First-principles data

* Sn2TiO4 in P42/mbc, Ga substituting for Sn, 1 in 8: r²SCAN+D3(BJ)-ATM net spin moment of the cell 1 μB, largest spin moment on one atom 0.143 μB
* HgGa2Se3Te in P1, Ag substituting for Hg, 1 in 5: DFT-PBEsol (remark: doubtful) net spin moment of the cell 0.000 μB, largest spin moment on one atom 0.000 μB
* trigonal PtCoF6 in P-31c, #163, neutral Co self-interstitial, calculated in a cell of 48 atoms: r²SCAN+rVV10 net spin moment of the cell 19 μB, largest spin moment on one atom 2.695 μB
* scheelite-type SrMoO4 in I41/a, Al substituting for Mo, 1 in 4: revTPSS net spin moment of the cell 3 μB, largest spin moment on one atom 0.563 μB
* cubic NiCaRb2F6 in Fm-3m, #225, neutral missing F atom, calculated in a cell of 30 atoms: DFT-PBEsol net spin moment of the cell 5 μB, largest spin moment on one atom 1.670 μB
* CrAu12In3 in P4/mmm, neutral In vacancy (site 1 of 2), 32-atom cell: DFT-PBEsol (remark: doubtful) net spin moment of the cell 8.319 μB
* rhombohedral CuLi3Cl4 in R3m, #160, substitutional O impurity at the Cl site (site 4 of 4), 1/16 substitution: r²SCAN+rVV10 net spin moment of the cell 1 μB, largest spin moment on one atom 0.348 μB
* tetragonal SiS2 in I-42d, Cu substituting for Si, 1 in 8: DFT-PBEsol net spin moment of the cell 1 μB, largest spin moment on one atom 0.138 μB
* tetragonal MnZnAsO in P4/nmm, #129, neutral missing As atom, calculated in a cell of 32 atoms: DFT-r2SCAN (remark: doubtful) net spin moment of the cell 0.141 μB
* trigonal BaBr2 (barium dibromide) in P31m, #157, neutral H in an interstitial position, calculated in a cell of 27 atoms: vdW-DF-C09 net spin moment of the cell 1 μB, largest spin moment on one atom 0.411 μB
* SrAlNbO5 in C2/c, Sn substituting for Al, 1 in 4: r²SCAN+D3(BJ)-ATM net spin moment of the cell 1 μB, largest spin moment on one atom 0.105 μB
* pyrite-type GeN2, substitutional O impurity at the N site, 1/16 substitution: DFT-r2SCAN net spin moment of the cell 0.999 μB
* tetragonal K2TeI4 in I4/mmm, #139, neutral missing I atom, calculated in a cell of 28 atoms: PBEsol+SOC net spin moment of the cell 0.914 μB, largest spin moment on one atom 0.284 μB, largest orbital moment on one atom, in size 0.029 μB
* orthorhombic Al6Cu3Ni2Co in Cmmm, #65, substitutional Fe impurity at the Ni site, 1/4 substitution: HSE12s (remark: doubtful) net spin moment of the cell 4.663 μB, largest spin moment on one atom 2.198 μB
* Ti4AlN3 in P63/mmc, Au substituting for Al, 25% Au: DFT-r2SCAN (remark: doubtful: the moment doesn't fit the electron count, so bands are partly filled on this k-mesh) net spin moment of the cell 0.775 μB, largest spin moment on one atom 0.095 μB
* langasite-type Ba3Ga3Si2NbO14, substitutional H impurity at the O site (site 1 of 3), doped with 7.14% hydrogen: PBEsol+SOC (remark: doubtful) net spin moment of the cell 0.040 μB, largest spin moment on one atom 0.037 μB
* orthorhombic Zr3HfO8 in C222, #21, substitutional Sc impurity at the Zr site (site 1 of 2), 1/12 substitution: r²SCAN+D3(BJ)-ATM net spin moment of the cell 0.999 μB, largest spin moment on one atom 0.105 μB
* tetragonal Lu2Ba2O5 in P4/mmm, #123, substitutional Cl impurity at the O site (6-fold site), 1/20 substitution: DFT-PBEsol (remark: doubtful) net spin moment of the cell 0.111 μB, largest spin moment on one atom 0.005 μB
* monoclinic TiCaGeO5 in C2/c, #15, substitutional P impurity at the O site (next to 1 Ge), 1/20 substitution: DFT-PBEsol net spin moment of the cell 1 μB, largest spin moment on one atom 0.314 μB
* M-type lutetium orthotantalate in C2/c, #15, substitutional Nb impurity at the Lu site, 1/4 substitution: DFT-r2SCAN net spin moment of the cell 2 μB, largest spin moment on one atom 1.458 μB
* 3R β-CuCNS, substitutional Cd impurity at the Cu site, doped with 25% cadmium: MGGAC (remark: doubtful) net spin moment of the cell 0.436 μB, largest spin moment on one atom 0.118 μB
* trigonal Fe2ZrSr3O9 in P-3m1, #164, neutral missing Fe atom, calculated in a cell of 45 atoms: HSE12s net spin moment of the cell 16 μB, largest spin moment on one atom 3.514 μB
* orthorhombic magnesium silicon nitride in Pna21, #33, substitutional Sb impurity at the Mg site, doped with 6.25% antimony: DFT-r2SCAN (remark: doubtful: the cell isn't fully relaxed) net spin moment of the cell 1 μB, largest spin moment on one atom 0.201 μB
* ilmenite nickel titanium trioxide, substitutional Ba impurity at the Ti site, 1/8 substitution: r²SCAN+rVV10 (remark: not the ground state) net spin moment of the cell 14 μB, largest spin moment on one atom 1.647 μB